Calculations on an O atom (bonded to 1 In, 1 Ga and 1 Zn; 3.55 Å from the defect) at interstitial H (charge -1; as a hydroxyl; nearest metals Ga at 2.5 Å, In at 2.6 Å, Zn at 2.8 Å, In at 3.0 Å and In at 3.1 Å) in a-InGaZnO4 at a low density of 5.24 g/cm³ with LAK on r²SCAN geometries (remark: such values missed their lab check; a learned potential made the glass; metals trap two of the electrons, and in HSE06 such forms are almost never as stable as charge +1) yield a quadrupole coupling C_Q of ¹⁷O of 5.44 MHz. Calculations on an O atom (bonded to 4 In; 3.52 Å from the defect) at interstitial H (charge +1; as a hydroxyl; nearest metals In at 2.6 Å, In at 2.6 Å, In at 2.9 Å, In at 3.0 Å and In at 3.2 Å) in amorphous In2O3 (a-In2O3) with HSE06 on r²SCAN geometries (remark: such values missed their lab check; a learned potential made the glass) yield a quadrupole coupling C_Q of ¹⁷O of 3.14 MHz. With DFT (r2SCAN), we obtain for an O atom (bonded to 4 In; 3.48 Å from the defect) at an O vacancy holding one H (charge +1; as H on metal; the missing O was bonded to 2 In and 1 Ga; nearest metals Ga at 2.0 Å, In at 2.4 Å, In at 2.7 Å, In at 3.1 Å and In at 3.3 Å) in amorphous In-Ga-Zn oxide (In:Ga:Zn = 10:1:1) (remark: such values missed their lab check; a learned potential made the glass) a quadrupole coupling C_Q of ¹⁷O of 2.71 MHz and a field-gradient asymmetry η of 0.65. Calculations on an O atom (bonded to 3 In and 1 Zn; 3.38 Å from the defect) at interstitial H (charge -1; as a hydroxyl; nearest metals Zn at 2.2 Å, In at 2.4 Å, In at 2.6 Å, In at 2.7 Å and Ga at 3.0 Å) in In-Ga-Zn oxide (amorphous, 3:1:2 metal atomic ratio) with LAK on r²SCAN geometries (remark: such values missed their lab check; a learned potential made the glass; metals trap two of the electrons, and in HSE06 such forms are almost never as stable as charge +1) yield a quadrupole coupling C_Q of ¹⁷O of -1.92 MHz. Calculations on an O atom (bonded to 1 In and 3 Zn at 1.92 to 2.14 Å) in In-Ga-Zn oxide (amorphous, 1:3:6 metal atomic ratio) (melt-quench model no. 3, without defects) with HSE06 on r²SCAN geometries (remark: such values missed their lab check; a learned potential made the glass) yield a quadrupole coupling C_Q of ¹⁷O of -1.95 MHz. Calculations on an O atom (bonded to 1 In and 2 Ga at 1.85 to 2.24 Å) in amorphous In-Ga-Zn oxide (In:Ga:Zn = 2:1:1) (defect-free, quenched sample 2) with LAK on r²SCAN geometries (remark: such values missed their lab check; a learned potential made the glass) yield a quadrupole coupling C_Q of ¹⁷O of 4.18 MHz. With HSE06 on r²SCAN geometries, we obtain for an O atom (bonded to 2 In, 1 Ga and 1 Zn; to 2 In and 1 Ga without the defect; 3.43 Å from the defect) at an O vacancy (charge +2; the missing O was bonded to 3 In and 1 Zn; nearest metals In at 2.1 Å, In at 2.2 Å, Zn at 2.4 Å, In at 2.8 Å and Zn at 3.5 Å) in In-Ga-Zn oxide (amorphous, 1:1:2 metal atomic ratio) (remark: such values missed their lab check; a learned potential made the glass; includes a lasting rearrangement of the glass) a quadrupole coupling C_Q of ¹⁷O of 3.83 MHz. Calculations on an O atom (bonded to 1 In, 1 Ga and 2 Zn; 2.85 Å from the defect) (the higher in coupling of 2 such) at an O vacancy (charge 0; the missing O was bonded to 1 Ga and 2 Zn; nearest metals Ga at 1.5 Å, Zn at 1.7 Å, Zn at 1.7 Å, Zn at 3.4 Å and Zn at 3.4 Å) in amorphous In-Ga-Zn oxide (In:Ga:Zn = 1:1:4) with LAK on r²SCAN geometries (remark: such values missed their lab check; a learned potential made the glass) yield a quadrupole coupling C_Q of ¹⁷O of 3.01 MHz.